DFT results

crystal  symmetry  system  functional  remark  result
gas-phase ion-pair formation e⁻ + SiF3(iPr-amd) → SiF2(iPr-amd)⁺ + F⁻ + e⁻  -  iPr-amd: N,N'-diisopropylacetamidinato  ωB97M-V//ωB97X-D3(BJ)  not checked against measurements  thermochemical threshold Eth(0 K) 8.07 eV
amorphous In-Ga oxide (In:Ga = 1:2)  -  In atom (bonded to 6 O; 3.26 Å from the defect) at interstitial H (charge +1; as a hydroxyl; nearest metals Ga at 2.4 Å, Ga at 2.5 Å, In at 2.6 Å, Ga at 2.9 Å and In at 3.3 Å)  LAK on r²SCAN geometries  such values missed their lab check, which had only other elements; a learned potential made the glass; includes a lasting rearrangement of the glass  ¹¹⁵In C_Q 157 MHz
the reaction CF3C(O)O* → CF2C(O)O* + F* on Rh(100)  -  -  RPBE//rev-vdW-DF2  not checked against measurements  reaction energy for separately adsorbed reactants and products 0.41 eV
zircon (O4SiZr)  -  Al_Si defect, charge 0, spin 1/2, about Cs symmetry, nucleus: Zr with 8 O at 2.10 to 2.36 Å, 2.36 Å from the atom with the most spin  PBEsol on HSE06 geometries  a lower, rearranged state exists; the isotropic part lacks core polarization  axial hyperfine parameter b of ⁹¹Zr (defined by A∥ = a + 2b) 0.30 MHz
HfO2(-111) (monoclinic, hydroxylated, terminal OH 2.3/nm², bridging OH 2.3/nm²)  -  band of the Hf-F stretch of F bonded to Hf and Mo (one mode per cell) at the reacting site after the step O-MoF5* + H2O → O-MoF4(OH)* + HF (earlier: MoF6 binds at O-H and loses F as HF), slab model with a cell area of 1.3 nm²  PBEsol  other bonds also changed, which the equation doesn't show; the product may have lower forms  average bond length for the stretching mode 2.142 angstrom
4H-CSi  P63mc, No. 186  C_Si-Sc_Si associate, 4H polytype, charge -1, C1 symmetry, local vibrational mode: the 4th highest of 5, mostly of atoms other than the defect's C, in a phonon gap  r2SCAN  -  fraction of the mode's kinetic energy on one C atom 1.60 Å from the defect C atom 0.42; proportion of the vibrational mode's kinetic energy localised on the carbon neighbour with the greater share among the 2 at 1.71 Å from the defect's carbon 0.11; mode localisation by kinetic energy fraction on the more weakly participating of 2 C neighbours 1.71 Å from the defect's C 0.10; fraction of the mode's kinetic energy on one C atom 1.65 Å from the defect C atom 0.09; squared amplitude of the normalized mass-weighted eigenvector on a Sc atom close to the defect 0.04
a-InZnO (In:Zn = 1:1)  -  O atom (bonded to 1 In and 2 Zn; 1.98 Å from the defect) at interstitial H (charge -1; as a hydroxyl; nearest metals Zn at 2.4 Å, Zn at 2.5 Å, Zn at 2.8 Å, Zn at 2.8 Å and Zn at 2.8 Å)  HSE06 on r²SCAN geometries  such values missed their lab check; a learned potential made the glass; it may ionize in a larger cell; metals trap two of the electrons, and in HSE06 such forms are almost never as stable as charge +1  ¹⁷O QCC (C_Q) 4.52 MHz
reaction Zr(N(CH3)2)* → Zr(CH3NCH2)* + H* on Al-terminated D023-ZrAl3(110)  -  -  harmonic transition-state theory on optB88-vdW//rev-vdW-DF2  the same calculation in rev-vdW-DF2 missed its lab check on barriers; the barrier may be too low, as DFT didn't follow the whole path  log10 kf(200 °C) in s⁻¹ 4.1; log10 kf(300 °C) in s⁻¹ 5.4; log10 kf(400 °C) in s⁻¹ 6.4; base-10 logarithm of the per-site reverse rate constant in s⁻¹ at 300 °C and unit coverages 7.8
Al(CH3CH(CH2)CH3)2 adsorbed on Al/Cu-terminated η2-CuAl(001) (axes b < c < a)  -  -  rev-vdW-DF2  -  shortest Al_ads–Al_surf distance 2.60 angstrom; shortest Al–Cu bond length between adsorbate and surface 2.75 angstrom; shortest C–Al bond length between adsorbate and surface 2.28 angstrom; longest aluminum-carbon bond length in the adsorbate 2.15 angstrom; r_max(C–C), adsorbate-internal bonds 1.54 angstrom
MoCp2Cl2 adsorbed on Mo(110) precovered with 11.4 O per nm²  -  periodic surface cell of 1.75 square nanometres  rev-vdW-DF2  this method missed its lab check on clean surfaces; an adsorbed state may be short-lived; it may split as it lands; the layer has a lower arrangement that the search missed; it binds differently on the clean surface  change in adsorption energy relative to the clean surface (positive = weaker binding) 0.57 eV
SiO2(101) (α-cristobalite, single SiOH: 4.9 nm⁻²)  -  P atom (in C2H6O3P; bonded to 3 O, and to O of the surface) of the adsorbed product of the step O-H* + PO(OMe)3 → O-PO(OMe)2* + MeOH, θ = 0.61 nm⁻²  HSE06 ΔSCF on r²SCAN+rVV10 geometries  its lab check passed, but had no case like this; the product may have lower forms  P 2p3/2 BE (vs. E_vac of the adsorbate-free surface, one-point calibration to experiment) 140.36 eV
the gas-phase reaction Ru(cyclo[CHCHCHCHN])(EtCp) + SiF(OSiH3)3 → Ru(cyclo[CHCHCHCHN])F + Si(OSiH3)3(cyclo[C(CH2CH3)CHCHCHCH])  -  second reactant: a molecular model of a fluoride; surface modeled: silica  r²SCAN-D4//ωB97X-D3(BJ)  not checked against measurements  molar reaction enthalpy ΔrH at T = 298 K 383.5 kJ mol⁻¹
wurtzite ZnO  P63mc  Ir on Zn's site, net spin 1 μB at charge +2 and 2 μB at charge +1  r²SCAN + one-dimensional multiphonon theory with HSE06 coupling  depends on where the coupling is taken; such values missed their lab check badly, and real capture can be far faster  direct nonradiative multiphonon hole capture cross section at room temperature, initial charge state +1 2.4e-17 cm²
an O vacancy with added H near the interface of Al2O3 on In-terminated InP(001)  -  0.1 Å into the amorphous Al2O3 from interface 1, the upper cation-terminated (001) face of InP against Al2O3  HSE06  one site in one model; includes a wider rearrangement of the stack; the passivant doesn't stay bonded at the defect; a nearby site is lower; a lower state of another sort isn't counted; not checked against measurements  binding energy relative to an isolated H atom with the Fermi level at midgap of InP (positive = bound) 3.66 eV
amorphous SiBCN with 8% H (modelled as Si28B24N54C8H10)  -  reaction Si-N + CH3OH → Si-OCH3 + H-N of one molecule with one Si-N bond, at one 1.77 Å bond picked for a low transition state, with the attacked Si bonded to 3 N and 1 C, and the leaving N to 1 H, 1 B and 1 Si at angles of 108° and 146° to the bond, before the molecule comes  r²SCAN+rVV10  the glass is a bond-switching model  q_Bader(attacked Si) 2.99 e; leaving N Bader charge -1.93 e
S vacancy with 2 H atoms added near the interface between amorphous SiO2 and monolayer MoS2  -  distance to interface 1 = 1.5 Å, in 1L-MoS2  HSE06+D3(BJ)  one site in one model  net spin moment of the cell at charge -1 1 μ_B; maximum Hirshfeld spin moment on a single atom (Mo), charge state -1 0.55 μ_B
zinc-blende GaP  -  Cd_Ga-H_i associate, ground-state structure at each charge state q  DD-r²SCAN  not checked against measurements  relaxation volume of the defect with charge 0 17.6 Å3; slope of the defect formation energy versus biaxial strain in the (001) plane (tensile positive) for charge state 0 -114 meV/%; strain sensitivity of the defect formation energy under [110] uniaxial tensile stress, signed minimum over orientations (q = 0) -58 meV/%; rate of change of the formation energy with uniaxial-stress tensile strain along [110], q = 0, highest value over orientations -54 meV/%
a-InZnO (In:Zn = 1:2)  -  O atom (neighbours Zn at 1.98 Å (which has 4 O), Zn at 2.00 Å (5 O), In at 2.21 Å (6 O), In at 2.36 Å (6 O)), non-defective cell, melt-quench realization 7, spectrum broadened by 1 eV, photon energies calibrated using the experimental ZnO peak  r²SCAN with a full core hole  such values missed their lab check; a learned potential made the glass  oxygen K-edge XAS onset (0.25 Mb cross-section threshold) 531.53 eV; normalized first moment of the O K-edge XAS spectrum over 528–548 eV 538.21 eV; oxygen K-edge absorption peak energy (1st of 3 peaks) 533.0 eV; O K-edge photoabsorption peak location (no. 2 of 3) 537.3 eV; oxygen K-edge NEXAFS peak position (3rd peak out of 3) 544.7 eV
the gas-phase oxidative addition RhH(CO)3 + Si2H6 → RhH(SiH3)2(CO)3  -  -  ωB97X-D3(BJ)  -  singlet TS entropy relative to isolated reactants (T = 298 K, p = 1 bar) -157.2 J/(mol K); ZPE(TS) − ΣZPE(isolated reactants) for the singlet path 6.2 kJ mol⁻¹
bulk SiGe (F-43m) in which Be substitutes for 6.25% of the Ge (N_Be = 1.5×10²¹ cm⁻³)  -  ordered alloy, periodically repeated neutral dopants, lattice constants fixed at the undoped r2SCAN values, no SOC  r2SCAN  the same calculation in HSE06 missed its lab check  hole optical mass from rigid-band filling of the pure host to the same carrier concentration 0.390 m_e; unscreened plasma frequency ħω_p (rigid-band model of the undoped host, same hole density) 3.22 eV
the product complex of the gas-phase ligand exchange BBr2CH2CH3 + Zn(C2H5)2 → BBr(CH2CH3)2 + Zn(C2H5)Br  -  singlet  ωB97X-D3(BJ)  -  entropy relative to the separated reactants at 298 K and 1 bar -190.0 J/(mol K); bromine–zinc interatomic distance for the additional bond joining the reactants 2.47 angstrom; Br-Zn Mayer bond order (extra bond between the reactants) 0.57; sum of Hirshfeld atomic charges Σq over the fragment from reactant 1 -0.15 e
HfSi(210) surface reaction SiFI2* → SiI2* + F* (Si-terminated slab, cell edges b < c < a)  -  -  r²SCAN+rVV10//rev-vdW-DF2  the same calculation in rev-vdW-DF2 missed its lab check  transition-state energy relative to the adsorbed reactant 0.76 eV
a-InGaO (In:Ga = 2:1)  -  O atom (bonded to 1 In and 2 Ga at 1.85 to 2.26 Å), pristine, quenched model 3  r2SCAN  such values missed their lab check; a learned potential made the glass  ¹⁷O QCC (C_Q) 3.03 MHz; electric-field-gradient (EFG) asymmetry η 0.82
a-InZnO (In:Zn = 1:5)  -  Zn atom (bonded to 4 O; to 5 O without the defect; 4.00 Å from the defect) at an O vacancy holding two H (charge 0; as two H on metals; the missing O was bonded to 4 Zn; nearest metals Zn at 1.7 Å, Zn at 2.0 Å, Zn at 2.1 Å, Zn at 2.6 Å and In at 3.1 Å)  HSE06 on r²SCAN geometries  such values missed their lab check; a learned potential made the glass  nuclear quadrupole coupling constant C_Q of ⁶⁷Zn -10.5 MHz